Relaxed structures from a DFT study of a Si dangling bond (backed by two Si and one O) near the interface of SiO2 on Si(001) (model 3)

They can include metastable forms and reference structures, such as a clean host or a free molecule. Learned potentials proposed many of the starting structures, and made any amorphous part.

A reaction's end (FH7O69Si133), relaxed in r2SCAN:
210
Lattice="10.8886 0 0 0 10.8886 0 0.5359 0.1607 30.0152" pbc="T T T"
O 2.849 8.209 0.137
O 8.347 2.732 0.26
Si 4.409 4.156 0.631
Si 1.682 7.132 0.596
Si 3.974 9.323 0.629
Si 1.26 1.243 0.662
Si 7.282 1.584 0.78
Si 7.446 7.381 0.806
Si 9.115 9.108 0.78
Si 9.456 3.799 0.853
Si 2.836 0.044 1.937
Si 2.828 5.439 1.856
Si 5.68 2.787 2.038
Si 8.333 5.527 1.992
Si 0.099 8.222 1.961
Si 5.578 8.213 1.98
Si 8.301 10.862 2.128
Si 0.07 2.607 2.157
Si 4.228 1.398 3.311
Si 1.5 4.088 3.313
Si 4.225 6.77 3.288
Si 1.469 9.581 3.337
Si 6.986 4.167 3.404
Si 9.731 6.805 3.384
Si 6.844 9.578 3.433
Si 9.649 1.283 3.527
Si 2.855 8.167 4.645
Si 2.868 2.748 4.691
Si 0.174 5.436 4.736
Si 5.567 5.471 4.736
Si 8.293 8.179 4.702
Si 5.527 0.058 4.769
Si 8.3 2.746 4.765
Si 0.161 10.855 4.818
Si 1.515 1.385 6.095
Si 6.92 1.401 6.115
Si 4.218 4.098 6.086
Si 9.688 4.085 6.104
Si 1.526 6.821 6.071
Si 6.941 6.831 6.089
Si 4.177 9.53 6.071
Si 9.644 9.506 6.118
Si 8.306 5.45 7.437
Si 0.138 8.15 7.445
Si 5.566 8.194 7.44
Si 0.147 2.723 7.469
Si 5.571 2.754 7.466
Si 2.869 5.464 7.454
Si 2.844 10.894 7.451
Si 8.293 10.906 7.456
Si 4.207 1.378 8.795
Si 9.659 1.367 8.835
Si 1.512 4.087 8.813
Si 6.951 4.101 8.821
Si 4.228 6.827 8.828
Si 9.674 6.79 8.804
Si 1.478 9.53 8.809
Si 6.918 9.555 8.814
Si 8.291 8.157 10.128
Si 2.876 2.732 10.178
Si 8.296 2.737 10.2
Si 11.031 5.427 10.165
Si 5.601 5.461 10.182
Si 2.846 8.189 10.182
Si 5.552 10.934 10.164
Si 11.02 10.881 10.186
Si 1.52 1.358 11.527
Si 4.25 4.094 11.546
Si 1.506 6.775 11.525
Si 6.967 6.818 11.543
Si 9.627 9.498 11.501
Si 4.196 9.59 11.533
Si 6.883 1.401 11.553
Si 9.682 4.091 11.557
Si 10.962 8.087 12.838
Si 5.583 8.223 12.828
Si 8.217 10.845 12.818
Si 11.063 2.71 12.875
Si 2.91 5.453 12.902
Si 8.326 5.456 12.932
Si 5.569 2.777 12.993
Si 2.854 10.927 12.958
Si 9.6 1.312 14.08
Si 1.433 9.434 14.135
Si 1.567 4.057 14.243
Si 4.283 6.892 14.218
Si 9.668 6.792 14.345
Si 6.893 9.525 14.266
Si 4.208 1.415 14.389
Si 6.974 4.159 14.355
Si 10.888 10.749 15.395
Si 8.384 2.676 15.546
Si 2.815 8.176 15.533
Si 11.105 5.389 15.61
Si 5.767 5.756 15.663
Si 8.27 8.196 15.657
Si 5.588 10.906 15.683
Si 3.054 2.975 15.772
O 1.075 0.889 16.088
Si 10.118 3.64 16.804
Si 7.271 1.151 16.937
Si 4.22 4.631 16.885
Si 1.792 6.566 16.91
Si 4.006 9.638 16.893
Si 9.411 9.759 16.926
Si 0.832 1.996 17.247
O 2.346 2.599 17.264
Si 6.917 7.126 17.263
O 3.015 5.61 17.443
O 8.352 10.909 17.452
H 3.101 10.567 17.626
O 6.748 1.993 18.235
O 5.011 4.011 18.167
H 9.714 4.016 18.172
O 1.075 7.212 18.223
O 9.992 8.998 18.261
Si 5.376 8.53 18.379
O 11.214 1.173 18.547
Si 6.307 3.399 18.902
O 7.553 4.449 18.927
O 9.558 6.434 18.962
Si 10.616 7.674 18.975
Si 7.982 6.017 19.142
O 6.003 9.794 19.247
O 4.739 7.509 19.509
Si 10.924 1.191 20.133
O 5.843 3.102 20.405
O 9.332 1.125 20.481
O 11.034 8.103 20.478
O 0.662 2.563 20.68
O 7.715 6.318 20.733
Si 5.667 10.364 20.732
O 4.683 0.753 20.769
O 0.714 10.741 20.764
O 3.256 2.9 21.026
Si 4.539 7.64 21.117
Si 4.725 2.301 21.246
O 1.614 4.926 21.344
Si 10.95 9.411 21.429
O 7.051 10.844 21.387
O 3.01 7.255 21.471
O 4.929 9.161 21.542
Si 8.606 0.231 21.634
Si 1.783 3.312 21.557
O 9.375 9.698 21.702
O 5.478 6.62 21.937
Si 6.979 6.08 22.164
Si 2.308 6.044 22.283
O 6.974 4.52 22.624
O 5.214 2.48 22.783
O 0.816 9.133 22.824
O 8.75 1.002 23.039
O 1.507 2.839 23.077
O 3.454 5.246 23.107
O 1.269 6.617 23.368
O 7.625 6.935 23.379
Si 6.198 3.478 23.604
H 1.969 3.264 23.806
Si 0.625 7.98 23.943
O 9.955 7.716 24.164
Si 8.109 1.218 24.498
O 7.207 2.563 24.473
Si 3.921 5.144 24.639
O 5.321 4.351 24.653
Si 8.542 7.195 24.685
O 7.219 10.796 24.898
O 2.737 4.254 25.324
O 4.074 6.598 25.31
O 1.292 8.397 25.332
O 9.348 1.449 25.514
O 8.726 5.799 25.508
O 7.938 8.345 25.663
O 5.429 8.874 25.737
H 2.559 10.507 25.723
Si 6.896 9.564 25.913
O 0.794 2.679 26.211
Si 4.534 7.694 26.419
Si 2.018 9.344 26.433
Si 2.064 3.583 26.622
Si 10.169 2.228 26.659
O 9.371 3.607 26.996
Si 8.999 5.194 26.986
O 3.22 8.407 27.044
O 3.216 2.615 27.272
O 5.353 4.195 27.411
O 6.978 10.21 27.401
O 5.409 6.87 27.527
O 0.891 9.795 27.516
O 10.247 6.017 27.647
H 2.993 1.084 27.677
O 1.699 4.749 27.66
O 5.467 1.492 27.784
O 7.646 5.412 27.844
O 10.352 1.167 27.874
Si 4.658 2.866 28.018
F 3.039 0.251 28.133
Si 6.059 5.5 28.104
Si 6.231 0.238 28.506
Si 0.613 5.539 28.565
Si 10.956 10.706 28.571
O 9.813 9.743 29.212
O 1.406 6.752 29.278
H 7.701 7.325 29.383
O 5.25 10.16 29.35
O 7.31 0.938 29.473
O 4.389 3.177 29.581
O 10.912 4.493 29.633
H 2.29 2.346 29.666
O 5.782 5.392 29.705
O 0.892 0.28 29.888

A reaction's end (FH7O69Si133), relaxed in r2SCAN:
210
Lattice="10.8886 0 0 0 10.8886 0 0.5359 0.1607 30.0152" pbc="T T T"
O 2.858 8.252 0.135
O 8.316 2.814 0.253
Si 1.707 7.144 0.545
Si 4.489 4.107 0.585
Si 3.978 9.368 0.613
Si 1.236 1.277 0.783
Si 7.283 1.621 0.766
Si 7.467 7.398 0.811
Si 9.175 9.102 0.781
Si 9.381 3.91 0.906
Si 2.846 5.408 1.771
Si 5.586 8.245 1.95
Si 2.838 0.043 1.975
Si 0.127 8.191 1.97
Si 5.701 2.793 2.079
Si 8.264 5.563 2.092
Si 8.319 10.881 2.086
Si 10.883 2.662 2.184
Si 4.213 6.774 3.236
Si 4.229 1.411 3.331
Si 1.502 4.111 3.289
Si 9.731 6.819 3.415
Si 1.462 9.574 3.353
Si 6.855 9.603 3.408
Si 9.611 1.301 3.541
Si 6.949 4.179 3.477
Si 2.856 8.159 4.637
Si 2.853 2.766 4.687
Si 0.182 5.441 4.741
Si 8.289 8.206 4.705
Si 5.533 0.063 4.769
Si 8.281 2.755 4.804
Si 5.52 5.501 4.75
Si 0.145 10.87 4.813
Si 1.506 1.395 6.089
Si 6.903 1.405 6.137
Si 4.189 4.115 6.097
Si 9.693 4.092 6.113
Si 1.524 6.828 6.077
Si 6.929 6.848 6.084
Si 4.179 9.528 6.062
Si 9.633 9.526 6.126
Si 8.297 5.46 7.431
Si 5.56 8.201 7.446
Si 11.018 8.161 7.442
Si 2.839 10.897 7.438
Si 0.142 2.725 7.476
Si 5.55 2.767 7.47
Si 2.85 5.473 7.471
Si 8.281 10.915 7.472
Si 4.191 1.383 8.794
Si 9.651 1.374 8.842
Si 1.499 4.091 8.824
Si 6.942 4.11 8.817
Si 4.22 6.833 8.833
Si 9.663 6.799 8.801
Si 1.472 9.538 8.804
Si 6.906 9.56 8.822
Si 8.28 8.16 10.13
Si 2.863 2.733 10.182
Si 8.284 2.744 10.199
Si 11.014 5.433 10.167
Si 5.592 5.465 10.184
Si 2.836 8.196 10.181
Si 5.538 10.941 10.165
Si 11.012 10.883 10.187
Si 1.508 1.36 11.53
Si 4.242 4.093 11.545
Si 1.494 6.78 11.52
Si 6.957 6.82 11.545
Si 9.617 9.501 11.502
Si 4.183 9.596 11.533
Si 6.873 1.405 11.552
Si 9.668 4.096 11.558
Si 10.949 8.088 12.836
Si 5.571 8.227 12.825
Si 8.206 10.847 12.818
Si 11.046 2.711 12.874
Si 2.899 5.455 12.895
Si 8.313 5.457 12.934
Si 5.559 2.776 12.994
Si 2.841 10.928 12.959
Si 9.586 1.313 14.085
Si 1.418 9.435 14.132
Si 1.554 4.059 14.233
Si 4.271 6.893 14.21
Si 9.658 6.792 14.343
Si 6.881 9.526 14.266
Si 4.199 1.41 14.388
Si 6.963 4.157 14.356
Si 10.876 10.749 15.398
Si 2.796 8.171 15.523
Si 8.367 2.673 15.554
Si 11.092 5.385 15.604
Si 5.758 5.758 15.653
Si 8.259 8.195 15.654
Si 5.571 10.899 15.689
Si 3.044 2.978 15.756
O 1.068 0.886 16.089
Si 10.108 3.636 16.802
Si 7.253 1.143 16.944
Si 4.209 4.633 16.868
Si 1.778 6.56 16.901
Si 3.987 9.619 16.891
Si 9.399 9.755 16.926
Si 0.83 2 17.242
O 2.342 2.605 17.25
Si 6.91 7.115 17.256
O 3.006 5.611 17.433
O 8.341 10.905 17.453
H 3.085 10.545 17.633
O 5.001 4.001 18.141
O 6.728 1.978 18.247
H 9.717 4.014 18.173
O 1.06 7.203 18.214
O 9.979 8.989 18.259
Si 5.36 8.502 18.37
O 0.341 1.188 18.552
Si 6.288 3.394 18.894
O 7.541 4.435 18.91
O 9.543 6.424 18.96
Si 10.602 7.663 18.97
Si 7.968 6.001 19.139
O 5.974 9.784 19.217
O 4.758 7.477 19.516
Si 10.912 1.186 20.132
O 9.312 1.1 20.436
O 5.805 3.125 20.396
O 11.026 8.088 20.472
O 4.662 0.763 20.723
O 0.631 2.549 20.721
O 7.697 6.284 20.731
Si 5.632 10.363 20.697
O 0.696 10.729 20.753
O 3.223 2.894 21.05
Si 4.542 7.633 21.122
Si 4.701 2.3 21.235
O 7.025 10.822 21.344
O 1.577 4.914 21.402
Si 10.931 9.4 21.416
O 3.02 7.212 21.466
O 4.881 9.174 21.513
Si 8.578 0.21 21.588
Si 1.754 3.298 21.599
O 9.353 9.68 21.678
O 5.498 6.663 21.982
Si 6.987 6.079 22.181
Si 2.322 6.025 22.312
O 6.936 4.526 22.658
O 5.217 2.443 22.764
O 0.799 9.133 22.81
O 8.71 0.998 22.979
O 1.489 2.813 23.116
O 3.457 5.2 23.123
O 1.339 6.646 23.422
O 7.705 6.931 23.36
Si 6.174 3.445 23.61
H 1.899 3.27 23.856
Si 0.675 8.011 23.965
O 10.027 7.692 24.248
Si 8.134 1.215 24.461
O 7.195 2.533 24.464
O 5.27 4.257 24.677
Si 3.913 5.119 24.663
Si 8.593 7.16 24.694
O 7.31 10.778 24.941
O 4.169 6.593 25.262
O 1.381 8.526 25.306
O 9.429 1.506 25.373
O 2.69 4.355 25.416
O 8.726 5.736 25.477
O 7.994 8.303 25.685
O 5.504 8.864 25.721
H 2.836 10.53 25.832
Si 6.972 9.538 25.937
O 0.855 2.644 26.233
Si 4.641 7.656 26.39
Si 2.192 9.357 26.431
Si 10.221 2.184 26.592
Si 2.098 3.57 26.702
O 9.422 3.557 26.988
Si 9.054 5.146 26.952
O 3.326 8.347 27.037
O 3.281 2.644 27.283
O 5.453 4.159 27.376
O 10.317 6.009 27.531
O 5.521 6.831 27.485
O 7.033 10.14 27.45
O 5.513 1.421 27.626
O 1.169 9.851 27.586
O 10.295 0.977 27.693
O 1.657 4.645 27.821
Si 4.742 2.809 27.945
O 7.739 5.376 27.864
Si 6.144 5.455 28.083
Si 6.247 0.238 28.468
Si 11.061 10.699 28.527
Si 0.611 5.622 28.576
H 10.776 2.577 29.013
H 0.545 2.895 28.961
O 1.472 6.858 29.169
O 9.986 9.703 29.219
O 5.162 10.248 29.301
H 7.764 7.289 29.39
O 7.281 0.975 29.466
O 4.712 3.041 29.547
O 5.83 5.387 29.683
O 1.018 0.426 29.772
O 10.767 4.908 29.814
F 2.39 2.583 29.868

A reaction's end (FH7O69Si133), relaxed in r2SCAN:
210
Lattice="10.8886 0 0 0 10.8886 0 0.5359 0.1607 30.0152" pbc="T T T"
O 2.862 8.215 0.147
O 8.373 2.745 0.22
Si 4.413 4.159 0.612
Si 1.682 7.14 0.563
Si 7.295 1.599 0.732
Si 3.991 9.305 0.656
Si 9.458 3.842 0.82
Si 7.493 7.343 0.805
Si 9.156 9.085 0.761
Si 1.33 1.067 0.851
Si 2.83 5.441 1.831
Si 5.682 2.774 2.016
Si 8.321 5.49 2.045
Si 0.108 8.184 1.975
Si 5.623 8.194 1.957
Si 0.109 2.629 2.103
Si 2.872 10.784 2.107
Si 8.316 10.863 2.073
Si 4.251 1.386 3.334
Si 1.521 4.089 3.307
Si 4.233 6.767 3.27
Si 6.96 4.141 3.426
Si 9.734 6.781 3.402
Si 1.451 9.483 3.432
Si 6.871 9.579 3.408
Si 9.669 1.291 3.474
Si 2.875 2.74 4.693
Si 0.186 5.416 4.745
Si 5.552 5.464 4.739
Si 2.87 8.107 4.694
Si 8.3 8.175 4.699
Si 5.554 0.039 4.772
Si 8.31 2.725 4.752
Si 0.145 10.855 4.816
Si 1.517 1.374 6.09
Si 6.941 1.382 6.119
Si 4.215 4.089 6.096
Si 9.692 4.066 6.101
Si 1.534 6.778 6.105
Si 6.941 6.823 6.082
Si 4.192 9.514 6.075
Si 9.641 9.502 6.123
Si 8.31 5.439 7.428
Si 0.143 8.141 7.444
Si 5.574 8.18 7.447
Si 2.85 10.883 7.446
Si 0.15 2.708 7.47
Si 5.582 2.742 7.46
Si 2.872 5.434 7.485
Si 8.296 10.891 7.473
Si 4.212 1.37 8.79
Si 9.664 1.356 8.841
Si 1.509 4.064 8.829
Si 6.956 4.094 8.817
Si 4.233 6.815 8.835
Si 9.674 6.782 8.8
Si 1.484 9.521 8.807
Si 6.918 9.542 8.824
Si 8.294 8.145 10.131
Si 2.881 2.715 10.184
Si 8.299 2.73 10.199
Si 11.029 5.419 10.166
Si 5.607 5.451 10.185
Si 2.849 8.181 10.183
Si 5.551 10.926 10.165
Si 11.026 10.87 10.188
Si 1.524 1.346 11.532
Si 4.252 4.085 11.546
Si 1.506 6.769 11.523
Si 6.969 6.81 11.547
Si 9.629 9.49 11.501
Si 4.195 9.585 11.534
Si 6.883 1.396 11.552
Si 9.681 4.085 11.559
Si 10.963 8.081 12.838
Si 5.584 8.219 12.826
Si 8.219 10.84 12.815
Si 11.063 2.705 12.873
Si 2.911 5.447 12.899
Si 8.327 5.449 12.935
Si 5.571 2.772 12.994
Si 2.855 10.918 12.963
Si 9.598 1.31 14.078
Si 1.431 9.428 14.137
Si 1.566 4.054 14.24
Si 4.281 6.889 14.213
Si 9.669 6.789 14.344
Si 6.892 9.524 14.264
Si 4.208 1.411 14.389
Si 6.972 4.156 14.358
Si 10.887 10.748 15.394
Si 8.382 2.673 15.547
Si 2.812 8.17 15.531
Si 11.106 5.388 15.607
Si 5.766 5.76 15.66
Si 8.27 8.195 15.652
Si 5.587 10.903 15.684
Si 3.052 2.973 15.768
O 1.074 0.887 16.088
Si 10.117 3.641 16.799
Si 7.269 1.148 16.94
Si 4.218 4.632 16.876
Si 1.79 6.562 16.911
Si 4 9.634 16.888
Si 9.41 9.759 16.921
Si 0.83 1.999 17.244
O 2.345 2.599 17.259
Si 6.914 7.133 17.259
O 3.015 5.608 17.442
O 8.351 10.906 17.45
H 3.093 10.567 17.615
O 5.016 4.005 18.148
O 6.751 1.992 18.239
H 9.719 4.018 18.168
O 1.073 7.207 18.225
O 9.995 8.996 18.252
Si 5.375 8.54 18.377
O 11.202 1.185 18.544
Si 6.312 3.406 18.892
O 7.558 4.454 18.905
O 9.554 6.438 18.963
Si 10.614 7.675 18.973
Si 7.977 6.022 19.136
O 5.987 9.822 19.228
O 4.76 7.519 19.517
Si 10.908 1.22 20.131
O 5.842 3.133 20.397
O 9.315 1.159 20.477
O 11.029 8.117 20.473
O 4.653 0.799 20.727
O 0.651 2.595 20.663
O 7.694 6.317 20.722
Si 5.636 10.409 20.705
O 0.687 10.764 20.762
O 3.24 2.964 20.987
Si 4.538 7.678 21.121
Si 4.7 2.344 21.219
O 1.571 4.963 21.381
Si 10.917 9.431 21.414
O 7.019 10.89 21.362
O 3.011 7.271 21.457
O 4.888 9.215 21.518
Si 8.578 0.251 21.614
Si 1.767 3.344 21.552
O 9.335 9.709 21.656
O 5.493 6.702 21.974
Si 6.982 6.117 22.172
Si 2.313 6.075 22.294
O 6.938 4.561 22.643
O 5.178 2.509 22.759
O 0.764 9.166 22.819
O 8.728 0.99 23.034
O 1.516 2.824 23.056
O 3.467 5.259 23.084
O 1.331 6.686 23.414
O 7.693 6.974 23.35
Si 6.161 3.494 23.596
H 1.931 3.256 23.81
Si 0.652 8.04 23.97
O 10.009 7.707 24.27
O 7.168 2.562 24.442
Si 8.084 1.229 24.488
Si 3.884 5.131 24.63
O 5.282 4.334 24.665
Si 8.56 7.199 24.699
O 7.21 10.804 24.92
O 2.678 4.262 25.283
O 4.051 6.583 25.308
O 1.352 8.567 25.31
O 9.315 1.502 25.489
O 8.666 5.774 25.485
O 7.95 8.353 25.674
O 5.442 8.838 25.687
H 2.798 10.579 25.832
Si 6.887 9.558 25.912
O 0.754 2.704 26.147
Si 4.56 7.666 26.399
Si 2.146 9.413 26.436
Si 10.161 2.23 26.648
Si 1.998 3.628 26.612
O 9.392 3.623 27.036
Si 8.993 5.204 26.969
O 3.276 8.404 27.055
O 3.155 2.71 27.285
O 5.389 4.17 27.401
O 6.899 10.182 27.419
O 5.439 6.85 27.504
O 1.623 4.887 27.555
O 10.214 6.119 27.557
O 1.118 9.927 27.578
O 10.282 1.073 27.796
O 5.364 1.469 27.753
O 7.663 5.408 27.861
Si 4.601 2.874 27.976
Si 6.075 5.478 28.093
Si 6.166 0.259 28.491
Si 0.574 5.677 28.5
Si 11.009 10.727 28.565
F 0.999 2.766 28.803
H 1.853 2.519 29.17
O 1.43 6.864 29.198
O 9.919 9.691 29.19
O 7.266 0.971 29.433
H 7.753 7.271 29.386
O 5.13 10.255 29.366
O 4.377 3.208 29.552
O 10.779 4.827 29.684
O 5.79 5.397 29.698
O 0.943 0.292 29.894
H 2.762 1.973 29.942

A reaction's end (FH7O69Si133), relaxed in r2SCAN:
210
Lattice="10.8886 0 0 0 10.8886 0 0.5359 0.1607 30.0152" pbc="T T T"
O 2.819 8.201 0.124
O 8.311 2.708 0.236
Si 4.431 4.124 0.574
Si 1.669 7.111 0.591
Si 3.944 9.312 0.603
Si 1.188 1.208 0.73
Si 9.12 9.081 0.746
Si 7.253 1.558 0.773
Si 9.408 3.792 0.826
Si 7.437 7.369 0.782
H 3.008 2.398 1.531
H 2.57 3.014 1.543
Si 2.841 5.442 1.831
Si 5.574 8.219 1.946
Si 5.665 2.763 2.042
Si 8.302 5.514 1.985
Si 0.081 8.194 1.957
Si 2.824 10.886 1.956
Si 8.303 10.843 2.097
Si 10.905 2.639 2.179
Si 4.231 1.359 3.332
Si 1.473 4.124 3.322
Si 4.218 6.779 3.269
Si 1.44 9.552 3.344
Si 6.962 4.153 3.403
Si 9.706 6.788 3.381
Si 6.841 9.571 3.414
Si 9.62 1.271 3.525
Si 2.842 8.155 4.645
Si 2.848 2.741 4.676
Si 5.547 5.471 4.725
Si 8.275 8.169 4.693
Si 5.532 0.033 4.78
Si 8.278 2.737 4.767
Si 0.149 5.445 4.754
Si 0.142 10.85 4.814
Si 1.502 1.38 6.087
Si 6.908 1.393 6.123
Si 4.197 4.093 6.074
Si 9.671 4.074 6.106
Si 1.513 6.82 6.08
Si 6.925 6.822 6.084
Si 4.167 9.515 6.073
Si 9.626 9.499 6.112
Si 8.29 5.443 7.435
Si 5.554 8.181 7.442
Si 11.012 8.151 7.446
Si 2.833 10.889 7.444
Si 0.135 2.714 7.467
Si 5.552 2.751 7.46
Si 2.855 5.455 7.452
Si 8.282 10.898 7.459
Si 4.193 1.375 8.791
Si 9.648 1.36 8.835
Si 1.498 4.08 8.812
Si 6.935 4.096 8.817
Si 4.215 6.816 8.828
Si 9.661 6.786 8.8
Si 1.466 9.53 8.807
Si 6.904 9.548 8.813
Si 8.28 8.152 10.126
Si 2.864 2.728 10.177
Si 8.283 2.732 10.195
Si 11.018 5.424 10.162
Si 5.588 5.455 10.183
Si 2.835 8.185 10.177
Si 5.54 10.931 10.16
Si 11.011 10.878 10.187
Si 1.509 1.355 11.528
Si 6.871 1.397 11.55
Si 4.238 4.088 11.545
Si 1.495 6.772 11.52
Si 6.955 6.814 11.541
Si 9.616 9.495 11.499
Si 4.184 9.587 11.528
Si 9.669 4.088 11.552
Si 10.954 8.086 12.834
Si 5.573 8.223 12.823
Si 8.207 10.843 12.815
Si 11.05 2.709 12.872
Si 2.9 5.452 12.898
Si 8.316 5.453 12.929
Si 5.558 2.773 12.992
Si 2.844 10.924 12.956
Si 9.588 1.312 14.079
Si 1.424 9.433 14.134
Si 1.556 4.058 14.237
Si 4.273 6.893 14.213
Si 9.66 6.792 14.338
Si 6.882 9.525 14.264
Si 4.197 1.411 14.388
Si 6.963 4.159 14.353
Si 10.879 10.75 15.393
Si 8.371 2.676 15.547
Si 2.807 8.176 15.531
Si 11.097 5.393 15.603
Si 8.263 8.197 15.648
Si 5.759 5.761 15.658
Si 5.577 10.904 15.685
Si 3.043 2.976 15.765
O 1.065 0.888 16.09
Si 10.108 3.645 16.795
Si 7.259 1.149 16.94
Si 4.212 4.632 16.874
Si 1.784 6.565 16.906
Si 3.998 9.632 16.899
Si 9.402 9.759 16.919
Si 0.82 2.003 17.241
O 2.335 2.604 17.257
Si 6.914 7.13 17.257
O 3.008 5.611 17.438
O 8.344 10.908 17.448
H 3.091 10.563 17.628
O 5.005 4.003 18.148
O 6.738 1.986 18.243
H 9.717 4.02 18.166
O 1.069 7.211 18.219
O 9.986 8.996 18.251
Si 5.386 8.537 18.382
O 11.19 1.196 18.545
Si 6.302 3.404 18.892
O 7.552 4.447 18.893
O 9.552 6.436 18.962
Si 10.61 7.676 18.97
Si 7.976 6.013 19.133
O 6.007 9.815 19.233
O 4.783 7.513 19.526
Si 10.919 1.224 20.135
O 5.838 3.141 20.401
O 9.33 1.169 20.503
O 11.031 8.116 20.468
O 4.674 0.791 20.726
O 0.674 2.593 20.666
O 7.702 6.287 20.725
Si 5.661 10.402 20.711
O 0.701 10.763 20.749
O 3.255 2.946 21.042
Si 4.565 7.671 21.131
Si 4.721 2.329 21.237
O 1.591 4.965 21.379
Si 10.936 9.431 21.409
O 7.041 10.889 21.372
O 3.035 7.27 21.463
O 4.919 9.207 21.528
Si 8.598 0.252 21.636
Si 1.775 3.346 21.568
O 9.357 9.711 21.669
O 5.514 6.691 21.986
Si 6.999 6.091 22.178
Si 2.333 6.074 22.295
O 6.951 4.54 22.664
O 5.233 2.463 22.769
O 0.801 9.167 22.804
O 8.748 0.98 23.062
O 1.487 2.852 23.076
O 3.483 5.248 23.081
O 1.357 6.69 23.42
O 7.726 6.942 23.351
Si 6.187 3.464 23.619
H 1.893 3.303 23.825
Si 0.679 8.05 23.963
O 10.032 7.727 24.252
Si 8.111 1.207 24.522
O 7.209 2.553 24.48
Si 3.896 5.122 24.628
O 5.274 4.292 24.668
Si 8.597 7.186 24.691
O 7.227 10.786 24.939
O 2.656 4.298 25.286
O 4.086 6.575 25.296
O 1.366 8.587 25.306
O 9.352 1.431 25.536
O 8.745 5.772 25.489
O 7.964 8.323 25.666
O 5.454 8.836 25.716
Si 6.913 9.531 25.925
H 2.82 10.576 25.893
O 0.806 2.653 26.208
Si 4.575 7.649 26.406
Si 2.154 9.4 26.46
Si 2.087 3.555 26.61
Si 10.193 2.21 26.669
O 9.393 3.589 27.003
Si 9.039 5.178 26.969
O 3.273 8.365 27.059
O 3.289 2.636 27.155
O 5.467 4.142 27.372
O 6.973 10.129 27.438
O 5.458 6.824 27.499
O 10.3 6.01 27.591
O 1.106 9.903 27.597
O 5.472 1.427 27.693
O 1.719 4.7 27.681
O 10.367 1.145 27.894
Si 4.689 2.823 27.927
O 7.711 5.421 27.854
Si 6.117 5.456 28.078
Si 6.194 0.204 28.48
Si 0.627 5.511 28.548
Si 10.997 10.701 28.588
O 9.867 9.684 29.166
O 1.405 6.727 29.273
O 5.105 10.195 29.285
H 7.692 7.314 29.362
O 7.242 0.887 29.496
F 2.1 2.324 29.513
O 4.503 3.129 29.506
O 10.857 4.507 29.617
O 5.819 5.372 29.68
O 0.881 0.218 29.96
